Computed values

When the etch step Cl2(g) → Cl (on 1 O) + Cl (on 1 Zn) (Cl2 breaking its Cl-Cl bond) on amorphous InGaZnO4 (bare surface) (simulation box with 1.16 nm² in-plane area) is calculated with r2SCAN+rVV10 (remark: not checked against measurements; one patch of a glass that a learned potential made), the reactant adsorption energy (negative if bound) is -0.72 eV and the ΔE (separated reactants → product) is -1.28 eV. We ran HSE06-D3(BJ)//r2SCAN+rVV10 with a CCSD(T) cluster correction on the etch step (*O)SiF3 + HF(g) → *OH + SiF4(g) (HF breaking the last Si-O back bond, with a neighbouring group of the surface as the proton's relay; once the site has reacted with 2 HF) on amorphous SiO2 with a free OH density of 1.4 nm⁻² (initial d(Si-F) = 1.56, 1.57, 1.58 Å and d(Si-O) = 1.59 Å at the reacting Si, 1.59 Å bond broken, cell area 1.45 nm²) (remark: not checked against measurements; one patch of a glass that a learned potential made; one site of one small amorphous model; the surface is metastable, as it has a lower form) and found that its reactant adsorption energy (negative if bound) is -0.40 eV, its E(separated products) − E(separated reactants) is 0.06 eV, its energy change on forming the adsorbed products from the separated reactants is -0.23 eV and its E_des of the gaseous product is 0.29 eV.